β-Ga2O3, N on the O site neighboring interstitial H, on the O site with 3 Ga neighbours at a mean 1.87 Å, net spin 0 μB at charge +2 and 1 μB at charge +1, in a metastable form at charge +1 by DD-r²SCAN (remark: a lower electronic state was found; one charge is never the lowest (negative U); the pair isn't bound at some charges; such values missed their lab check) → ΔE_rel at q = +2, initial geometry q = +1 2.43 eV, Huang-Rhys parameter for charge state +2, from the relaxed geometry of charge state +1 30, effective phonon energy at charge +2, +2/+1 configuration coordinate 81 meV, effective phonon energy at charge +1, +2/+1 configuration coordinate 36 meV
alpha-Al2O3 (R-3c), C on Al's site, net spin 1 μB at charge 0 and 0 μB at charge -1 by HSE06 (remark: it has rearranged away from the named sites; such values missed their lab check) → ΔE_rel at q = 0, initial geometry q = -1 2.72 eV, Huang-Rhys parameter for charge state 0, from the relaxed geometry of charge state -1 48, effective phonon energy at charge 0, 0/-1 configuration coordinate 52 meV, ΔE_rel at q = -1, initial geometry q = 0 2.65 eV, Huang-Rhys parameter for charge state -1, from the relaxed geometry of charge state 0 36, effective phonon energy at charge -1, 0/-1 configuration coordinate 70 meV
ordered Hf0.5Zr0.5O2 (Pc), vacant O site neighboring a vacant Zr site, on the O site with 2 Hf + 1 Zr neighbours at a mean 2.11 Å, net spin 0 μB at charge +2 and 1 μB at charge +1, in a metastable form at charge +2 by r2SCAN (remark: a lower electronic state was found; one charge would lose its carrier to a band; such values missed their lab check) → ΔE_rel at q = +1, initial geometry q = +2 1.83 eV
AsGa, interstitial Au, net spin 1 μB at charge 0 and 0 μB at charge -1, in a metastable form at charge -1 by DD-r²SCAN (remark: one charge is never the lowest (negative U); such values missed their lab check) → ΔE_rel at q = 0, initial geometry q = -1 0.32 eV, Huang-Rhys parameter for charge state 0, from the relaxed geometry of charge state -1 33, effective phonon energy at charge 0, 0/-1 configuration coordinate 9 meV, ΔE_rel at q = -1, initial geometry q = 0 0.38 eV, Huang-Rhys parameter for charge state -1, from the relaxed geometry of charge state 0 32, effective phonon energy at charge -1, 0/-1 configuration coordinate 12 meV
tetragonal O3SrTi, Hg on the Ti site, net spin 1 μB at charge +1 and 0 μB at charge 0, in a metastable form at charge +1 by r2SCAN (remark: one charge is never the lowest (negative U); depends on the cell's size; may include a distortion of the host itself; such values missed their lab check) → ΔE_rel at q = +1, initial geometry q = 0 0.83 eV, Huang-Rhys parameter for charge state +1, from the relaxed geometry of charge state 0 44, effective phonon energy at charge +1, +1/0 configuration coordinate 13 meV, ΔE_rel at q = 0, initial geometry q = +1 0.95 eV, Huang-Rhys parameter for charge state 0, from the relaxed geometry of charge state +1 45, effective phonon energy at charge 0, +1/0 configuration coordinate 16 meV
baddeleyite (O2Zr), As on the Zr site, net spin 1 μB at charge -2 and 0 μB at charge -3 by r2SCAN (remark: one charge is never the lowest (negative U); the same atoms are lower as another defect; from an extrapolated curve; such values missed their lab check) → ΔE_rel at q = -3, initial geometry q = -2 0.91 eV, Huang-Rhys parameter for charge state -3, from the relaxed geometry of charge state -2 25
cubic AsB, Cr on the B site, net spin 3 μB at charge 0 and 4 μB at charge -1 by DD-r²SCAN (remark: such values missed their lab check) → ΔE_rel at q = 0, initial geometry q = -1 0.17 eV, Huang-Rhys parameter for charge state 0, from the relaxed geometry of charge state -1 11, effective phonon energy at charge 0, 0/-1 configuration coordinate 16 meV, ΔE_rel at q = -1, initial geometry q = 0 0.16 eV, Huang-Rhys parameter for charge state -1, from the relaxed geometry of charge state 0 9.7, effective phonon energy at charge -1, 0/-1 configuration coordinate 16 meV
cubic BN, B self-interstitial, net spin 0 μB at charge +3 and 1 μB at charge +2 by r2SCAN (remark: one charge is never the lowest (negative U); such values missed their lab check) → ΔE_rel at q = +3, initial geometry q = +2 2.13 eV
4H-SiC (P63mc), Sc on Si's site next to Sc on Si's site, on the quasi-cubic site of Si and the quasi-cubic site of Si, net spin 0 μB at charge 0 and 1 μB at charge -1, in a metastable form at charge -1 by HSE06 (remark: the spin is unsure; may be a broken-symmetry spin state; such values missed their lab check) → ΔE_rel at q = 0, initial geometry q = -1 0.34 eV, Huang-Rhys parameter for charge state 0, from the relaxed geometry of charge state -1 6.2, effective phonon energy at charge 0, 0/-1 configuration coordinate 46 meV, ΔE_rel at q = -1, initial geometry q = 0 0.43 eV, Huang-Rhys parameter for charge state -1, from the relaxed geometry of charge state 0 7.7, effective phonon energy at charge -1, 0/-1 configuration coordinate 50 meV
beta-N4Si3 (P6_3/m), P on the Si site neighboring interstitial O, net spin 1 μB at charge -2 and 0 μB at charge -3, in a metastable form at charge -3 by DD-r²SCAN (remark: one charge is never the lowest (negative U); such values missed their lab check) → ΔE_rel at q = -2, initial geometry q = -3 2.01 eV, ΔE_rel at q = -3, initial geometry q = -2 2.23 eV
monoclinic HfO2 (P2_1/c), La on the Hf site neighboring interstitial Cu, net spin 0 μB at charge +2 and 1 μB at charge +1, in a metastable form at charge +1 by HISS (remark: such values missed their lab check) → ΔE_rel at q = +2, initial geometry q = +1 1.13 eV, Huang-Rhys parameter for charge state +2, from the relaxed geometry of charge state +1 23, effective phonon energy at charge +2, +2/+1 configuration coordinate 43 meV, ΔE_rel at q = +1, initial geometry q = +2 1.23 eV, Huang-Rhys parameter for charge state +1, from the relaxed geometry of charge state +2 26, effective phonon energy at charge +1, +2/+1 configuration coordinate 42 meV
Si, substitutional O dopant, net spin 0 μB at charge 0 and 1 μB at charge -1 by DD-r²SCAN (remark: it has rearranged away from the named sites; such values missed their lab check) → ΔE_rel at q = 0, initial geometry q = -1 0.12 eV, Huang-Rhys parameter for charge state 0, from the relaxed geometry of charge state -1 7.9, effective phonon energy at charge 0, 0/-1 configuration coordinate 16 meV, ΔE_rel at q = -1, initial geometry q = 0 0.14 eV, Huang-Rhys parameter for charge state -1, from the relaxed geometry of charge state 0 8.2, effective phonon energy at charge -1, 0/-1 configuration coordinate 18 meV
rutile O2Sn (P4_2/mnm), vacant O site, net spin 0 μB at charge +2 and 1 μB at charge +1 by HISS (remark: such values missed their lab check) → ΔE_rel at q = +2, initial geometry q = +1 1.10 eV, Huang-Rhys parameter for charge state +2, from the relaxed geometry of charge state +1 35, effective phonon energy at charge +2, +2/+1 configuration coordinate 26 meV, effective phonon energy at charge +1, +2/+1 configuration coordinate 25 meV, spectral width of the emission at T = 0 K (h⁺ capture, initial q = +1) 0.50 eV
AlN, Au on the Al site, net spin 2 μB at charge 0 and 1 μB at charge -1 by HISS (remark: such values missed their lab check) → ΔE_rel at q = 0, initial geometry q = -1 0.57 eV, Huang-Rhys parameter for charge state 0, from the relaxed geometry of charge state -1 15, effective phonon energy at charge 0, 0/-1 configuration coordinate 28 meV, ΔE_rel at q = -1, initial geometry q = 0 0.60 eV, Huang-Rhys parameter for charge state -1, from the relaxed geometry of charge state 0 16, effective phonon energy at charge -1, 0/-1 configuration coordinate 29 meV
alpha-quartz O2Si, S on the O site neighboring interstitial H, net spin 0 μB at charge +1 and 1 μB at charge 0, in a metastable form at charge 0 by HSE06 (remark: one charge is never the lowest (negative U); such values missed their lab check) → ΔE_rel at q = +1, initial geometry q = 0 4.39 eV
Ge, substitutional Bi dopant neighboring a substitutional S dopant, net spin 1 μB at charge 0 and 0 μB at charge -1 by HISS (remark: it has rearranged away from the named sites; one charge is never the lowest (negative U); from an extrapolated curve; such values missed their lab check) → ΔE_rel at q = -1, initial geometry q = 0 0.32 eV, Huang-Rhys parameter for charge state -1, from the relaxed geometry of charge state 0 26